According to HSE06, ordered Cd0.5Zn1.5AuGaS4 [#1] has a lattice thermal conductivity along the most conductive direction at 300 K from the Boltzmann transport equation with HSE06 of 0.44 W/(m·K).
At the HSE06 level, gallium niobate (GaNbO4) [#12] (temperature: 300) shows a lattice thermal conductivity along the most conductive direction at 300 K from the Boltzmann transport equation with HSE06 of 10.67 W/(m·K), a mean lattice contribution to the thermal conductivity at 300 K with all elements monoisotopic (Boltzmann equation, HSE06) of 8.98 W/(m·K), a 4-phonon scattering normalised by total scattering for heat-transporting modes at 300 K (phonon Boltzmann equation, HSE06 hybrid DFT) of 5.8 %, a MFP below which phonons contribute 50% of κ_lat at 300 K (HSE06, BTE) of 54.0 nm, a HSE06 lattice thermal conductivity in the a direction at 300 K from the phonon BTE of 7.60 W/(m·K) and a phononic thermal conductivity κ_ph parallel to the crystallographic b axis at 300 K from the BTE at the HSE06 level of 10.67 W/(m·K).
At the HSE06 level, CuZn2InSe4 [#121] shows a lattice thermal conductivity along the most conductive direction at 300 K from the Boltzmann transport equation with HSE06 of 8.05 W/(m·K).
Experiment gives MgTiO3 (R-3) a thermal conductivity of 6.7 W/(m K) (ceramic, 298 K, 1.7% porosity). At the HSE06 level, geikielite (magnesium titanate) (temperature: 300) shows a lattice thermal conductivity along the most conductive direction at 300 K from the Boltzmann transport equation with HSE06 of 11.48 W/(m·K), a mean lattice contribution to the thermal conductivity at 300 K with all elements monoisotopic (Boltzmann equation, HSE06) of 11.27 W/(m·K), a 4-phonon scattering normalised by total scattering for heat-transporting modes at 300 K (phonon Boltzmann equation, HSE06 hybrid DFT) of 4.4 %, a MFP below which phonons contribute 50% of κ_lat at 300 K (HSE06, BTE) of 43.8 nm, a HSE06 lattice thermal conductivity in the a direction at 300 K from the phonon BTE of 11.48 W/(m·K) and a phononic thermal conductivity κ_ph parallel to the crystallographic b axis at 300 K from the BTE at the HSE06 level of 11.48 W/(m·K).
According to HSE06, magnesium orthoborate (Mg3(BO3)2) [#58] has a lattice thermal conductivity along the most conductive direction at 300 K from the Boltzmann transport equation with HSE06 of 11.98 W/(m·K).
In experiments on SiO2 (P3221), the thermal conductivity is 6.8 W/(m K) (α-quartz, single crystal, in the basal plane, 273 K). At the HSE06 level, alpha-quartz silica [#154] (temperature: 300) shows a lattice thermal conductivity along the most conductive direction at 300 K from the Boltzmann transport equation with HSE06 of 6.24 W/(m·K), a mean lattice contribution to the thermal conductivity at 300 K with all elements monoisotopic (Boltzmann equation, HSE06) of 4.77 W/(m·K), a 4-phonon scattering normalised by total scattering for heat-transporting modes at 300 K (phonon Boltzmann equation, HSE06 hybrid DFT) of 29.0 %, a MFP below which phonons contribute 50% of κ_lat at 300 K (HSE06, BTE) of 4.7 nm, a HSE06 lattice thermal conductivity in the a direction at 300 K from the phonon BTE of 3.99 W/(m·K) and a phononic thermal conductivity κ_ph parallel to the crystallographic b axis at 300 K from the BTE at the HSE06 level of 3.99 W/(m·K).
According to HSE06, LaYO2(O2) [#8] has a lattice thermal conductivity along the most conductive direction at 300 K from the Boltzmann transport equation with HSE06 of 8.25 W/(m·K).
According to HSE06, Ca2InTaO6 [#146] has a lattice thermal conductivity along the most conductive direction at 300 K from the Boltzmann transport equation with HSE06 of 6.66 W/(m·K).
At the HSE06 level, CuTaO3 [#12] (temperature: 300) shows a lattice thermal conductivity along the most conductive direction at 300 K from the Boltzmann transport equation with HSE06 of 6.95 W/(m·K), a mean lattice contribution to the thermal conductivity at 300 K with all elements monoisotopic (Boltzmann equation, HSE06) of 4.37 W/(m·K), a 4-phonon scattering normalised by total scattering for heat-transporting modes at 300 K (phonon Boltzmann equation, HSE06 hybrid DFT) of 11.0 %, a MFP below which phonons contribute 50% of κ_lat at 300 K (HSE06, BTE) of 68.0 nm, a HSE06 lattice thermal conductivity in the a direction at 300 K from the phonon BTE of 4.58 W/(m·K) and a phononic thermal conductivity κ_ph parallel to the crystallographic b axis at 300 K from the BTE at the HSE06 level of 3.60 W/(m·K).
At the HSE06 level, CuGa3As2Se2 [#115] shows a lattice thermal conductivity along the most conductive direction at 300 K from the Boltzmann transport equation with HSE06 of 11.57 W/(m·K).
According to HSE06, ordered Ge0.125Si0.875 [#215] (temperature: 300) has a lattice thermal conductivity along the most conductive direction at 300 K from the Boltzmann transport equation with HSE06 of 70.88 W/(m·K), a mean lattice contribution to the thermal conductivity at 300 K with all elements monoisotopic (Boltzmann equation, HSE06) of 78.97 W/(m·K), a 4-phonon scattering normalised by total scattering for heat-transporting modes at 300 K (phonon Boltzmann equation, HSE06 hybrid DFT) of 5.0 %, a MFP below which phonons contribute 50% of κ_lat at 300 K (HSE06, BTE) of 362.6 nm, a HSE06 lattice thermal conductivity in the a direction at 300 K from the phonon BTE of 70.88 W/(m·K) and a phononic thermal conductivity κ_ph parallel to the crystallographic b axis at 300 K from the BTE at the HSE06 level of 70.88 W/(m·K).
At the HSE06 level, double perovskite Sr2NdTaO6 shows a lattice thermal conductivity along the most conductive direction at 300 K from the Boltzmann transport equation with HSE06 of 2.51 W/(m·K).
At the HSE06 level, iridarsenite (iridium diarsenide) [#14] (temperature: 300) shows a lattice thermal conductivity along the most conductive direction at 300 K from the Boltzmann transport equation with HSE06 of 39.74 W/(m·K), a mean lattice contribution to the thermal conductivity at 300 K with all elements monoisotopic (Boltzmann equation, HSE06) of 37.98 W/(m·K), a 4-phonon scattering normalised by total scattering for heat-transporting modes at 300 K (phonon Boltzmann equation, HSE06 hybrid DFT) of 2.0 %, a MFP below which phonons contribute 50% of κ_lat at 300 K (HSE06, BTE) of 167.9 nm, a HSE06 lattice thermal conductivity in the a direction at 300 K from the phonon BTE of 35.53 W/(m·K) and a phononic thermal conductivity κ_ph parallel to the crystallographic b axis at 300 K from the BTE at the HSE06 level of 38.86 W/(m·K).
At the HSE06+D3 level, ZnAlSbSe [#160] (temperature: 300) shows a lattice thermal conductivity along the most conductive direction at 300 K from the Boltzmann transport equation with HSE06 of 13.80 W/(m·K), a mean lattice contribution to the thermal conductivity at 300 K with all elements monoisotopic (Boltzmann equation, HSE06) of 13.61 W/(m·K), a 4-phonon scattering normalised by total scattering for heat-transporting modes at 300 K (phonon Boltzmann equation, HSE06 hybrid DFT) of 16.4 %, a MFP below which phonons contribute 50% of κ_lat at 300 K (HSE06, BTE) of 84.7 nm, a HSE06 lattice thermal conductivity in the a direction at 300 K from the phonon BTE of 12.84 W/(m·K) and a phononic thermal conductivity κ_ph parallel to the crystallographic b axis at 300 K from the BTE at the HSE06 level of 12.84 W/(m·K).
According to HSE06, CdAlSbS [Pmn21] (temperature: 300, grain: 20) has a lattice thermal conductivity along the most conductive direction at 300 K from the Boltzmann transport equation with HSE06 of 9.42 W/(m·K), a mean lattice contribution to the thermal conductivity at 300 K with all elements monoisotopic (Boltzmann equation, HSE06) of 8.31 W/(m·K), a 4-phonon scattering normalised by total scattering for heat-transporting modes at 300 K (phonon Boltzmann equation, HSE06 hybrid DFT) of 13.6 %, a MFP below which phonons contribute 50% of κ_lat at 300 K (HSE06, BTE) of 182.1 nm, a HSE06 lattice thermal conductivity in the a direction at 300 K from the phonon BTE of 9.42 W/(m·K) and a phononic thermal conductivity κ_ph parallel to the crystallographic b axis at 300 K from the BTE at the HSE06 level of 6.83 W/(m·K).
At the HSE06 level, magnesium orthogermanate (Mg2GeO4) [#227] shows a lattice thermal conductivity along the most conductive direction at 300 K from the Boltzmann transport equation with HSE06 of 31.18 W/(m·K).
At the HSE06 level, ordered Mg0.5Hg0.5Te [#122] (temperature: 300) shows a lattice thermal conductivity along the most conductive direction at 300 K from the Boltzmann transport equation with HSE06 of 1.20 W/(m·K), a mean lattice contribution to the thermal conductivity at 300 K with all elements monoisotopic (Boltzmann equation, HSE06) of 1.18 W/(m·K), a 4-phonon scattering normalised by total scattering for heat-transporting modes at 300 K (phonon Boltzmann equation, HSE06 hybrid DFT) of 25.6 %, a MFP below which phonons contribute 50% of κ_lat at 300 K (HSE06, BTE) of 91.1 nm, a HSE06 lattice thermal conductivity in the a direction at 300 K from the phonon BTE of 1.15 W/(m·K) and a phononic thermal conductivity κ_ph parallel to the crystallographic b axis at 300 K from the BTE at the HSE06 level of 1.15 W/(m·K).
At the HSE06 level, Sr2Sc2O5 [#55] (temperature: 300) shows a lattice thermal conductivity along the most conductive direction at 300 K from the Boltzmann transport equation with HSE06 of 2.65 W/(m·K), a mean lattice contribution to the thermal conductivity at 300 K with all elements monoisotopic (Boltzmann equation, HSE06) of 2.55 W/(m·K), a 4-phonon scattering normalised by total scattering for heat-transporting modes at 300 K (phonon Boltzmann equation, HSE06 hybrid DFT) of 11.5 %, a MFP below which phonons contribute 50% of κ_lat at 300 K (HSE06, BTE) of 4.8 nm, a HSE06 lattice thermal conductivity in the a direction at 300 K from the phonon BTE of 2.65 W/(m·K) and a phononic thermal conductivity κ_ph parallel to the crystallographic b axis at 300 K from the BTE at the HSE06 level of 2.35 W/(m·K).
As measured, CdTe (F-43m) has a thermal conductivity of 6.3 W/(m K) (cubic, 300 K). At the HSE06 level, zinc-blende cadmium telluride [#216] (temperature: 300) shows a lattice thermal conductivity along the most conductive direction at 300 K from the Boltzmann transport equation with HSE06 of 6.85 W/(m·K), a mean lattice contribution to the thermal conductivity at 300 K with all elements monoisotopic (Boltzmann equation, HSE06) of 6.98 W/(m·K), a 4-phonon scattering normalised by total scattering for heat-transporting modes at 300 K (phonon Boltzmann equation, HSE06 hybrid DFT) of 23.4 %, a MFP below which phonons contribute 50% of κ_lat at 300 K (HSE06, BTE) of 188.4 nm, a HSE06 lattice thermal conductivity in the a direction at 300 K from the phonon BTE of 6.85 W/(m·K) and a phononic thermal conductivity κ_ph parallel to the crystallographic b axis at 300 K from the BTE at the HSE06 level of 6.85 W/(m·K).
At the HSE06 level, Zn5In2S8 [#3] (temperature: 300) shows a lattice thermal conductivity along the most conductive direction at 300 K from the Boltzmann transport equation with HSE06 of 10.66 W/(m·K), a mean lattice contribution to the thermal conductivity at 300 K with all elements monoisotopic (Boltzmann equation, HSE06) of 9.64 W/(m·K), a 4-phonon scattering normalised by total scattering for heat-transporting modes at 300 K (phonon Boltzmann equation, HSE06 hybrid DFT) of 10.0 %, a MFP below which phonons contribute 50% of κ_lat at 300 K (HSE06, BTE) of 198.5 nm, a HSE06 lattice thermal conductivity in the a direction at 300 K from the phonon BTE of 9.84 W/(m·K) and a phononic thermal conductivity κ_ph parallel to the crystallographic b axis at 300 K from the BTE at the HSE06 level of 8.03 W/(m·K).
According to HSE06, AgIn5Te8 [#111] has a lattice thermal conductivity along the most conductive direction at 300 K from the Boltzmann transport equation with HSE06 of 2.47 W/(m·K).
At the HSE06 level, ilmenite-type zinc metastannate (temperature: 300) shows a lattice thermal conductivity along the most conductive direction at 300 K from the Boltzmann transport equation with HSE06 of 6.99 W/(m·K), a mean lattice contribution to the thermal conductivity at 300 K with all elements monoisotopic (Boltzmann equation, HSE06) of 6.38 W/(m·K), a 4-phonon scattering normalised by total scattering for heat-transporting modes at 300 K (phonon Boltzmann equation, HSE06 hybrid DFT) of 13.2 %, a MFP below which phonons contribute 50% of κ_lat at 300 K (HSE06, BTE) of 36.0 nm, a HSE06 lattice thermal conductivity in the a direction at 300 K from the phonon BTE of 6.99 W/(m·K) and a phononic thermal conductivity κ_ph parallel to the crystallographic b axis at 300 K from the BTE at the HSE06 level of 6.99 W/(m·K).
At the HSE06 level, ordered Mg0.5Zn0.5O [#156] (temperature: 300) shows a lattice thermal conductivity along the most conductive direction at 300 K from the Boltzmann transport equation with HSE06 of 55.28 W/(m·K), a mean lattice contribution to the thermal conductivity at 300 K with all elements monoisotopic (Boltzmann equation, HSE06) of 54.01 W/(m·K), a 4-phonon scattering normalised by total scattering for heat-transporting modes at 300 K (phonon Boltzmann equation, HSE06 hybrid DFT) of 5.9 %, a MFP below which phonons contribute 50% of κ_lat at 300 K (HSE06, BTE) of 98.7 nm, a HSE06 lattice thermal conductivity in the a direction at 300 K from the phonon BTE of 55.28 W/(m·K) and a phononic thermal conductivity κ_ph parallel to the crystallographic b axis at 300 K from the BTE at the HSE06 level of 55.28 W/(m·K).
According to HSE06, Ca2PbSiN4 [#121] (temperature: 300) has a lattice thermal conductivity along the most conductive direction at 300 K from the Boltzmann transport equation with HSE06 of 19.55 W/(m·K), a mean lattice contribution to the thermal conductivity at 300 K with all elements monoisotopic (Boltzmann equation, HSE06) of 16.64 W/(m·K), a 4-phonon scattering normalised by total scattering for heat-transporting modes at 300 K (phonon Boltzmann equation, HSE06 hybrid DFT) of 3.2 %, a MFP below which phonons contribute 50% of κ_lat at 300 K (HSE06, BTE) of 55.7 nm, a HSE06 lattice thermal conductivity in the a direction at 300 K from the phonon BTE of 19.55 W/(m·K) and a phononic thermal conductivity κ_ph parallel to the crystallographic b axis at 300 K from the BTE at the HSE06 level of 19.55 W/(m·K).